According to harmonic transition-state theory on RPBE//rev-vdW-DF2, AlHF* → AlF* + H* on Ir(111) (remark: a bond is so stretched that an adsorbate may be little more than its pieces; no saddle was found on the path) has a lg(k_fwd/s⁻¹) at 200 °C of 11.7, a lg(k_fwd/s⁻¹) at 300 °C of 12.1 and a lg(k_fwd/s⁻¹) at 400 °C of 12.4.

At the harmonic transition-state theory on optB88-vdW//rev-vdW-DF2 level, CH3N(C)CHCH2* dissociation to CH3N(C)CHCH* + H* on the CoAl(110) surface exposing both Al and Co (remark: the same calculation in rev-vdW-DF2 missed its lab check on barriers; the program warned about an electronic state) shows a lg(k_fwd/s⁻¹) at 200 °C of 6.1, a lg(k_fwd/s⁻¹) at 300 °C of 7.2, a lg(k_fwd/s⁻¹) at 400 °C of 8.0 and a log10 of the reverse rate coefficient in s⁻¹ per surface site at 300 °C, for unit coverages of the reacting species of 0.0.

At the harmonic transition-state theory on RPBE//rev-vdW-DF2 level, CH2CHC(C)O* → CHCHC(C)O* + H* on Ru(10-15) shows a lg(k_fwd/s⁻¹) at 200 °C of 2.9, a lg(k_fwd/s⁻¹) at 300 °C of 4.7, a lg(k_fwd/s⁻¹) at 400 °C of 6.0 and a log10 of the reverse rate coefficient in s⁻¹ per surface site at 300 °C, for unit coverages of the reacting species of 6.2.

At the harmonic transition-state theory on rev-vdW-DF2 level, CHCHCH* → C2H2* + CH* on Al/Ni-terminated NiAl(110) (remark: this method missed its lab check on barriers) shows a lg(k_fwd/s⁻¹) at 200 °C of 3.2, a lg(k_fwd/s⁻¹) at 300 °C of 4.9, a lg(k_fwd/s⁻¹) at 400 °C of 6.1 and a log10 of the reverse rate coefficient in s⁻¹ per surface site at 300 °C, for unit coverages of the reacting species of 4.9.

According to harmonic transition-state theory on r2SCAN+rVV10//rev-vdW-DF2, the loss of fluorine from Al(N(CH3)2)3F* to form Al(N(CH3)2)3* and F* on aluminum-terminated RuAl(100) (remark: the same calculation in rev-vdW-DF2 missed its lab check on barriers) has a lg(k_fwd/s⁻¹) at 200 °C of 8.2, a lg(k_fwd/s⁻¹) at 300 °C of 9.1, a lg(k_fwd/s⁻¹) at 400 °C of 9.8 and a log10 of the reverse rate coefficient in s⁻¹ per surface site at 300 °C, for unit coverages of the reacting species of 10.4.

At the harmonic transition-state theory on optB88-vdW//rev-vdW-DF2 level, the reaction IrCl(CO)3* + AlI3* → Ir(CO)3* + AlClI3* on Al/Ir-terminated IrAl(110) (remark: the same calculation in rev-vdW-DF2 missed its lab check on barriers; the barrier may be far too high, as the path may not begin at the reactant's lowest pose; only an estimate, as no saddle converged) shows a log10 of the forward rate constant in site⁻¹ s⁻¹ at 200 °C and unit coverages of 6.1, a log10 of the forward rate constant in site⁻¹ s⁻¹ at 300 °C and unit coverages of 7.3 and a log10 of the forward rate constant in site⁻¹ s⁻¹ at 400 °C and unit coverages of 8.2.

According to harmonic transition-state theory on RPBE//rev-vdW-DF2, CCCCC* → CCC* + C2* on Co/Si-terminated CoSi(100) has a lg(k_fwd/s⁻¹) at 200 °C of 1.6, a lg(k_fwd/s⁻¹) at 300 °C of 3.6, a lg(k_fwd/s⁻¹) at 400 °C of 5.0 and a log10 of the reverse rate coefficient in s⁻¹ per surface site at 300 °C, for unit coverages of the reacting species of 3.4.

At the harmonic transition-state theory on rev-vdW-DF2 level, the conversion of adsorbed CH3CH2OH and adsorbed iodine into adsorbed CH3CH2O and adsorbed HI on Cu(111) (remark: this method missed its lab check on barriers; only an estimate, as no saddle converged) shows a log10 of the forward rate constant in site⁻¹ s⁻¹ at 200 °C and unit coverages of -3.1, a log10 of the forward rate constant in site⁻¹ s⁻¹ at 300 °C and unit coverages of -0.3, a log10 of the forward rate constant in site⁻¹ s⁻¹ at 400 °C and unit coverages of 1.6 and a log10 of the reverse rate coefficient in s⁻¹ per surface site at 300 °C, for unit coverages of the reacting species of 11.5.

At the harmonic transition-state theory on r2SCAN+rVV10//rev-vdW-DF2 level, the cyclo[CH(SiI)CHCHCHCH](a) → Cp(a) + SiI(a) step on a NiSi(111) slab with mixed Ni–Si termination (remark: the same calculation in rev-vdW-DF2 missed its lab check on barriers; the barrier may be too low, as DFT didn't follow the whole path) shows a lg(k_fwd/s⁻¹) at 200 °C of 7.1, a lg(k_fwd/s⁻¹) at 300 °C of 8.3, a lg(k_fwd/s⁻¹) at 400 °C of 9.2 and a log10 of the reverse rate coefficient in s⁻¹ per surface site at 300 °C, for unit coverages of the reacting species of -1.3.

According to harmonic transition-state theory on rev-vdW-DF2, C2H4(ads) → CH2CH(ads) + H(ads) on Si-terminated TaSi2(10-12) (remark: this method missed its lab check on barriers) has a lg(k_fwd/s⁻¹) at 200 °C of 6.8, a lg(k_fwd/s⁻¹) at 300 °C of 8.0, a lg(k_fwd/s⁻¹) at 400 °C of 8.8, a log10 of the reverse rate coefficient in s⁻¹ per surface site at 300 °C, for unit coverages of the reacting species of 6.0 and a log10 of the reactive sticking coefficient at 300 °C of -0.5.

According to harmonic transition-state theory on RPBE//rev-vdW-DF2, H atom transfer from adsorbed Si3H8 to the Si-terminated C54-TiSi2(111) surface, leaving SiH3SiH2SiH2* (remark: it probably has a faster way to split; the reactant is unbound in this method, so this means little) has a lg(k_fwd/s⁻¹) at 200 °C of 11.7, a lg(k_fwd/s⁻¹) at 300 °C of 11.9 and a lg(k_fwd/s⁻¹) at 400 °C of 12.1.

At the harmonic transition-state theory on rev-vdW-DF2 level, the reaction cyclo[CCCH(O)CHCHCH]* → CHCHCHCCCHO* on Mo(110) (remark: this method missed its lab check on barriers) shows a lg(k_fwd/s⁻¹) at 200 °C of 5.1, a lg(k_fwd/s⁻¹) at 300 °C of 6.6, a lg(k_fwd/s⁻¹) at 400 °C of 7.6 and a log10(k_−1/s⁻¹), reverse step, T = 300 °C of -0.6.